First-principles data

crystal	case	functional	remark	lower limit of log10 r<sub>uptake</sub>(Mo(110)) − log10 r<sub>uptake</sub>(SiO<sub>2</sub>) at 150 °C	lower limit of log10 r<sub>uptake</sub>(Mo(110)) − log10 r<sub>uptake</sub>(SiO<sub>2</sub>) at 250 °C	lower limit of log10 r<sub>uptake</sub>(Mo(110)) − log10 r<sub>uptake</sub>(SiO<sub>2</sub>) at 350 °C	upper limit of log10 of the uptake rate on Mo(110) over that on SiO<sub>2</sub> at 150 °C	upper limit of log10 of the uptake rate on Mo(110) over that on SiO<sub>2</sub> at 250 °C	upper limit of log10 of the uptake rate on Mo(110) over that on SiO<sub>2</sub> at 350 °C
bare Mo(110) versus amorphous SiO2 with 4.1 OH per nm²	initial uptake of (1,3-cyclohexadiene)(p-cymene)ruthenium with no inhibitor, precursor at 10 Pa	transition-state theory on r²SCAN+rVV10 (no better than guessing on published processes)	this method missed its lab check on sticking probabilities; first steps on ideal surfaces, not a film's selectivity; one patch of a glass that a learned potential made; the limits are for a further step that takes 1 s or no time; the slab has a lower form; this approach missed its lab check on selectivity; uptake on Mo(110) may be too high; uptake on SiO2 may be too low	1.3	2.3	3.1	7.1	9.6	11.3